Simulation summary

According to r2SCAN, monoclinic In$_2$Al$_2$Se$_3$S$_3$ in C2, No. 5 (remark: doubtful: it includes the strain energy of another functional's geometry) has an energy relative to the composition-weighted average of InAlS$_3$ and InAlSe$_3$ in their R32 forms of 8.216 meV atom⁻¹.